Simulation summary

formula & system & theory & remark & result \\
\hline
(0001)-oriented wurtzite Al$_{0.67}$Sc$_{0.33}$N between short-circuited ruthenium-terminated RuAl(001) electrodes & 8 cation planes thick, ordered alloy with zigzag chains of the rarer cation, CsCl-type RuAl strained to fit the film, abrupt single-domain model, planes counted from the interface that the polarization points away from & r²SCAN+rVV10 & not checked against measurements; the electrode is strained by up to 5.5% & polar cation–anion off-centring along the film normal in cation layer 1 0.47 Å; polar cation–anion off-centring along the film normal in cation layer 2 0.48 Å; polar cation–anion off-centring along the film normal in cation layer 3 0.48 Å; polar cation–anion off-centring along the film normal in cation layer 4 0.48 Å; polar cation–anion off-centring along the film normal in cation layer 5 0.48 Å; polar cation–anion off-centring along the film normal in cation layer 6 0.48 Å \\
(0001)-oriented wurtzite AlN between short-circuited oxygen-terminated IrO$_{2}$(101) electrodes & 8 cation planes thick, rutile IrO2 strained to fit the film, single domain, planes counted from the interface that the polarization points away from & r²SCAN+rVV10 & not checked against measurements; an electrode reconstructed; an interface reacted & polar cation–anion off-centring along the film normal in cation layer 1 0.99 Å; polar cation–anion off-centring along the film normal in cation layer 2 0.58 Å; polar cation–anion off-centring along the film normal in cation layer 3 0.58 Å; polar cation–anion off-centring along the film normal in cation layer 4 0.58 Å; polar cation–anion off-centring along the film normal in cation layer 5 0.58 Å; polar cation–anion off-centring along the film normal in cation layer 6 0.58 Å \\
short-circuited thin-film capacitor of (001)-oriented P4mm PbTiO$_{3}$ contacted by the SrO planes of two SrRuO$_{3}$(001) electrodes & 17 cation planes thick, ending in TiO2, at -3% biaxial strain, cubic perovskite SrRuO3 strained to fit the film, abrupt single-domain model, planes counted from the interface that the polarization points away from & r²SCAN+rVV10 & not checked against measurements & polar cation–anion off-centring along the film normal in cation layer 1 0.42 Å; polar cation–anion off-centring along the film normal in cation layer 2 0.47 Å; polar cation–anion off-centring along the film normal in cation layer 3 0.39 Å; polar cation–anion off-centring along the film normal in cation layer 4 0.48 Å; polar cation–anion off-centring along the film normal in cation layer 5 0.39 Å; polar cation–anion off-centring along the film normal in cation layer 6 0.47 Å \\
polar tetragonal (P4mm) PbZr$_{0.5}$Ti$_{0.5}$O$_{3}$(001) slab between the (001) faces of two short-circuited platinum electrodes & 17 cation planes thick, ending in (Zr,Ti)O2, ordered alloy, fcc Pt strained to fit the film, abrupt single-domain model, planes counted from the interface that the polarization points away from & r²SCAN+rVV10 & not checked against measurements & polar cation–anion off-centring along the film normal in cation layer 1 0.29 Å; polar cation–anion off-centring along the film normal in cation layer 2 0.43 Å; polar cation–anion off-centring along the film normal in cation layer 3 0.35 Å; polar cation–anion off-centring along the film normal in cation layer 4 0.47 Å; polar cation–anion off-centring along the film normal in cation layer 5 0.35 Å; polar cation–anion off-centring along the film normal in cation layer 6 0.47 Å \\
a shorted capacitor of polar (Pca21) Hf0.5Zr0.5O2 (111) between Ru(0001) electrodes & 4 cation planes thick, ordered alloy, hcp Ru strained to fit the film, abrupt single-domain model, polarization counted from cubic fluorite, planes counted from the interface that the polarization points away from & r²SCAN+rVV10 & not checked against measurements & polar cation–anion off-centring along the film normal in cation layer 1 0.17 Å; polar cation–anion off-centring along the film normal in cation layer 2 0.19 Å; polar cation–anion off-centring along the film normal in cation layer 3 0.18 Å; polar cation–anion off-centring along the film normal in cation layer 4 0.23 Å \\
a shorted capacitor of tetragonal (P4mm) BaTiO3 (001) between TiC(001) electrodes & 16 cation planes thick, ending in TiO2 below and BaO above, rock-salt TiC strained to fit the film, abrupt single-domain model, polarized toward the top interface, planes counted from the interface that the polarization points away from & r²SCAN+rVV10 & not checked against measurements; the electrode is strained by up to 8.2% & polar cation–anion off-centring along the film normal in cation layer 1 0.14 Å; polar cation–anion off-centring along the film normal in cation layer 2 0.08 Å; polar cation–anion off-centring along the film normal in cation layer 3 0.12 Å; polar cation–anion off-centring along the film normal in cation layer 4 0.10 Å; polar cation–anion off-centring along the film normal in cation layer 5 0.12 Å; polar cation–anion off-centring along the film normal in cation layer 6 0.10 Å \\
polar tetragonal (P4mm) PbTiO$_{3}$(001) slab between the (001) faces of two short-circuited iridium electrodes & 17 cation planes thick, ending in TiO2, fcc Ir strained to fit the film, abrupt single-domain model, planes counted from the interface that the polarization points away from & r²SCAN+rVV10 & not checked against measurements & polar cation–anion off-centring along the film normal in cation layer 1 0.23 Å; polar cation–anion off-centring along the film normal in cation layer 2 0.37 Å; polar cation–anion off-centring along the film normal in cation layer 3 0.28 Å; polar cation–anion off-centring along the film normal in cation layer 4 0.37 Å; polar cation–anion off-centring along the film normal in cation layer 5 0.29 Å; polar cation–anion off-centring along the film normal in cation layer 6 0.37 Å \\
short-circuited Rh(110)/wurtzite AlN(0001)/Rh(110) capacitor & 8 cation planes thick, fcc Rh strained to fit the film, abrupt single-domain model, planes counted from the interface that the polarization points away from & r²SCAN+rVV10 & not checked against measurements & polar cation–anion off-centring along the film normal in cation layer 1 0.52 Å; polar cation–anion off-centring along the film normal in cation layer 2 0.57 Å; polar cation–anion off-centring along the film normal in cation layer 3 0.57 Å; polar cation–anion off-centring along the film normal in cation layer 4 0.57 Å; polar cation–anion off-centring along the film normal in cation layer 5 0.57 Å; polar cation–anion off-centring along the film normal in cation layer 6 0.57 Å \\
a shorted capacitor of wurtzite AlN (0001) between Si-ended CoSi2(001) electrodes & 8 cation planes thick, fluorite-type CoSi2 strained to fit the film, abrupt single-domain model, planes counted from the interface that the polarization points away from & r²SCAN+rVV10 & not checked against measurements; an electrode reconstructed & polar cation–anion off-centring along the film normal in cation layer 1 0.59 Å; polar cation–anion off-centring along the film normal in cation layer 2 0.61 Å; polar cation–anion off-centring along the film normal in cation layer 3 0.60 Å; polar cation–anion off-centring along the film normal in cation layer 4 0.61 Å; polar cation–anion off-centring along the film normal in cation layer 5 0.61 Å; polar cation–anion off-centring along the film normal in cation layer 6 0.60 Å \\
polar tetragonal (P4mm) PbTiO$_{3}$(001) slab between the (001) faces of two short-circuited rhodium electrodes & 17 cation planes thick, ending in PbO, fcc Rh strained to fit the film, abrupt single-domain model, planes counted from the interface that the polarization points away from & r²SCAN+rVV10 & not checked against measurements & polar cation–anion off-centring along the film normal in cation layer 1 0.51 Å; polar cation–anion off-centring along the film normal in cation layer 2 0.32 Å; polar cation–anion off-centring along the film normal in cation layer 3 0.47 Å; polar cation–anion off-centring along the film normal in cation layer 4 0.34 Å; polar cation–anion off-centring along the film normal in cation layer 5 0.47 Å; polar cation–anion off-centring along the film normal in cation layer 6 0.34 Å \\
MFM capacitor of tetragonal (P4mm) BaTiO$_{3}$ (001) with its Rh-terminated RhAl(001) top and bottom electrodes shorted & 17 cation planes thick, ending in BaO, CsCl-type RhAl strained to fit the film, abrupt single-domain model, planes counted from the interface that the polarization points away from & r²SCAN+rVV10 & not checked against measurements; the electrode is strained by up to 5.7% & polar cation–anion off-centring along the film normal in cation layer 1 0.34 Å; polar cation–anion off-centring along the film normal in cation layer 2 0.10 Å; polar cation–anion off-centring along the film normal in cation layer 3 0.15 Å; polar cation–anion off-centring along the film normal in cation layer 4 0.14 Å; polar cation–anion off-centring along the film normal in cation layer 5 0.13 Å; polar cation–anion off-centring along the film normal in cation layer 6 0.14 Å \\
short-circuited thin-film capacitor of (001)-oriented P4mm BaTiO$_{3}$ contacted by the RuO$_{2}$ planes of two SrRuO$_{3}$(001) electrodes & 13 cation planes thick, ending in BaO, cubic perovskite SrRuO3 strained to fit the film, abrupt single-domain model, planes counted from the interface that the polarization points away from & r²SCAN+rVV10 & not checked against measurements & polar cation–anion off-centring along the film normal in cation layer 1 0.01 Å; polar cation–anion off-centring along the film normal in cation layer 2 0.05 Å; polar cation–anion off-centring along the film normal in cation layer 3 0.05 Å; polar cation–anion off-centring along the film normal in cation layer 4 0.06 Å; polar cation–anion off-centring along the film normal in cation layer 5 0.04 Å; polar cation–anion off-centring along the film normal in cation layer 6 0.06 Å \\
a shorted capacitor of wurtzite Al0.67Sc0.33N (0001) between Zr(0001) electrodes & 8 cation planes thick, ordered alloy with zigzag chains of the rarer cation, hcp Zr strained to fit the film, single domain, planes counted from the interface that the polarization points away from & r²SCAN+rVV10 & not checked against measurements; an interface reacted & polar cation–anion off-centring along the film normal in cation layer 1 1.73 Å; polar cation–anion off-centring along the film normal in cation layer 2 0.52 Å; polar cation–anion off-centring along the film normal in cation layer 3 0.50 Å; polar cation–anion off-centring along the film normal in cation layer 4 0.50 Å; polar cation–anion off-centring along the film normal in cation layer 5 0.51 Å; polar cation–anion off-centring along the film normal in cation layer 6 0.51 Å \\
MFM capacitor of tetragonal (P4mm) BaTiO$_{3}$ (001) with its Ru-terminated RuAl(001) top and bottom electrodes shorted & 16 cation planes thick, ending in TiO2 below and BaO above, CsCl-type RuAl strained to fit the film, abrupt single-domain model, polarized away from the top interface, planes counted from the interface that the polarization points away from & r²SCAN+rVV10 & not checked against measurements; the electrode is strained by up to 5.9% & polar cation–anion off-centring along the film normal in cation layer 1 0.34 Å; polar cation–anion off-centring along the film normal in cation layer 2 0.12 Å; polar cation–anion off-centring along the film normal in cation layer 3 0.14 Å; polar cation–anion off-centring along the film normal in cation layer 4 0.14 Å; polar cation–anion off-centring along the film normal in cation layer 5 0.12 Å; polar cation–anion off-centring along the film normal in cation layer 6 0.14 Å \\
short-circuited Ag(110)/wurtzite AlN(0001)/Ag(110) capacitor & 8 cation planes thick, fcc Ag strained to fit the film, abrupt single-domain model, planes counted from the interface that the polarization points away from & r²SCAN+rVV10 & not checked against measurements; the electrode is strained by up to 7.0%; an electrode reconstructed & polar cation–anion off-centring along the film normal in cation layer 1 0.54 Å; polar cation–anion off-centring along the film normal in cation layer 2 0.56 Å; polar cation–anion off-centring along the film normal in cation layer 3 0.56 Å; polar cation–anion off-centring along the film normal in cation layer 4 0.56 Å; polar cation–anion off-centring along the film normal in cation layer 5 0.56 Å; polar cation–anion off-centring along the film normal in cation layer 6 0.57 Å \\
short-circuited thin-film capacitor of (001)-oriented P4mm PbZr$_{0.5}$Ti$_{0.5}$O$_{3}$ contacted by the MoO$_{2}$ planes of two SrMoO$_{3}$(001) electrodes & 17 cation planes thick, ending in PbO, ordered alloy, cubic perovskite SrMoO3 strained to fit the film, abrupt single-domain model, planes counted from the interface that the polarization points away from & r²SCAN+rVV10 & not checked against measurements & polar cation–anion off-centring along the film normal in cation layer 1 0.40 Å; polar cation–anion off-centring along the film normal in cation layer 2 0.31 Å; polar cation–anion off-centring along the film normal in cation layer 3 0.42 Å; polar cation–anion off-centring along the film normal in cation layer 4 0.32 Å; polar cation–anion off-centring along the film normal in cation layer 5 0.43 Å; polar cation–anion off-centring along the film normal in cation layer 6 0.32 Å \\
a shorted capacitor of wurtzite GaN (0001) between W-ended WN(0001) electrodes & 8 cation planes thick, NiAs-type WN strained to fit the film, single domain, planes counted from the interface that the polarization points away from & r²SCAN+rVV10 & not checked against measurements; an interface reacted & polar cation–anion off-centring along the film normal in cation layer 1 0.70 Å; polar cation–anion off-centring along the film normal in cation layer 2 0.65 Å; polar cation–anion off-centring along the film normal in cation layer 3 0.65 Å; polar cation–anion off-centring along the film normal in cation layer 4 0.65 Å; polar cation–anion off-centring along the film normal in cation layer 5 0.65 Å; polar cation–anion off-centring along the film normal in cation layer 6 0.65 Å \\
a shorted capacitor of polar (Pca21) ZrO2 (111) between N-ended MoN(0001) electrodes & 6 cation planes thick, NiAs-type MoN strained to fit the film, abrupt single-domain model, polarization counted from cubic fluorite, planes counted from the interface that the polarization points away from & r²SCAN+rVV10 & not checked against measurements; an electrode reconstructed; the film became distorted at an interface & polar cation–anion off-centring along the film normal in cation layer 1 0.05 Å; polar cation–anion off-centring along the film normal in cation layer 2 0.13 Å; polar cation–anion off-centring along the film normal in cation layer 3 0.14 Å; polar cation–anion off-centring along the film normal in cation layer 4 0.14 Å; polar cation–anion off-centring along the film normal in cation layer 5 0.15 Å; polar cation–anion off-centring along the film normal in cation layer 6 0.24 Å \\
a shorted capacitor of wurtzite AlN (0001) between Al(111) electrodes & 8 cation planes thick, fcc Al strained to fit the film, abrupt single-domain model, polarized from bottom to top, with one N moved from the film's outermost layer into the electrode at the bottom interface, one per 58 Å², neutral cell, planes counted from the interface that the polarization points away from & r²SCAN+rVV10 & not checked against measurements; an electrode reconstructed & polar cation–anion off-centring along the film normal in cation layer 1 0.58 Å; polar cation–anion off-centring along the film normal in cation layer 2 0.59 Å; polar cation–anion off-centring along the film normal in cation layer 3 0.59 Å; polar cation–anion off-centring along the film normal in cation layer 4 0.59 Å; polar cation–anion off-centring along the film normal in cation layer 5 0.59 Å; polar cation–anion off-centring along the film normal in cation layer 6 0.59 Å \\
polar tetragonal (P4mm) PbTiO$_{3}$(001) slab between the (001) faces of two short-circuited platinum electrodes & 17 cation planes thick, ending in PbO, fcc Pt strained to fit the film, single domain, with Ba in place of all the outermost cations at its top interface, polarized toward the top interface, planes counted from the interface that the polarization points away from & r²SCAN+rVV10 & not checked against measurements & polar cation–anion off-centring along the film normal in cation layer 1 0.40 Å; polar cation–anion off-centring along the film normal in cation layer 2 0.23 Å; polar cation–anion off-centring along the film normal in cation layer 3 0.34 Å; polar cation–anion off-centring along the film normal in cation layer 4 0.26 Å; polar cation–anion off-centring along the film normal in cation layer 5 0.33 Å; polar cation–anion off-centring along the film normal in cation layer 6 0.26 Å \\
a shorted capacitor of wurtzite Ga0.67Sc0.33N (0001) between N-ended TaN(111) electrodes & 8 cation planes thick, ordered alloy with zigzag chains of the rarer cation, rock-salt TaN strained to fit the film, abrupt single-domain model, planes counted from the interface that the polarization points away from & r²SCAN+rVV10 & not checked against measurements; the electrode is strained by up to 6.5%; an electrode reconstructed & polar cation–anion off-centring along the film normal in cation layer 1 0.51 Å; polar cation–anion off-centring along the film normal in cation layer 2 0.56 Å; polar cation–anion off-centring along the film normal in cation layer 3 0.58 Å; polar cation–anion off-centring along the film normal in cation layer 4 0.58 Å; polar cation–anion off-centring along the film normal in cation layer 5 0.58 Å; polar cation–anion off-centring along the film normal in cation layer 6 0.58 Å \\
polar orthorhombic ZrO$_{2}$(111) thin film (space group Pca2_1) with nickel (111) top and bottom electrodes shorted together & 6 cation planes thick, fcc Ni strained to fit the film, abrupt single-domain model, polarization counted from cubic fluorite, planes counted from the interface that the polarization points away from & r²SCAN+rVV10 & not checked against measurements & polar cation–anion off-centring along the film normal in cation layer 1 0.16 Å; polar cation–anion off-centring along the film normal in cation layer 2 0.17 Å; polar cation–anion off-centring along the film normal in cation layer 3 0.18 Å; polar cation–anion off-centring along the film normal in cation layer 4 0.17 Å; polar cation–anion off-centring along the film normal in cation layer 5 0.18 Å; polar cation–anion off-centring along the film normal in cation layer 6 0.20 Å \\
ferroelectric Pca2_1 Hf$_{0.5}$Zr$_{0.5}$O$_{2}$(111) film sandwiched between N-terminated MoN(0001) electrodes under short-circuit conditions & 6 cation planes thick, ordered alloy, NiAs-type MoN strained to fit the film, abrupt single-domain model, polarization counted from cubic fluorite, planes counted from the interface that the polarization points away from & r²SCAN+rVV10 & not checked against measurements; the electrode is strained by up to 5.4%; an electrode reconstructed & polar cation–anion off-centring along the film normal in cation layer 1 0.06 Å; polar cation–anion off-centring along the film normal in cation layer 2 0.14 Å; polar cation–anion off-centring along the film normal in cation layer 3 0.15 Å; polar cation–anion off-centring along the film normal in cation layer 4 0.15 Å; polar cation–anion off-centring along the film normal in cation layer 5 0.15 Å; polar cation–anion off-centring along the film normal in cation layer 6 0.24 Å \\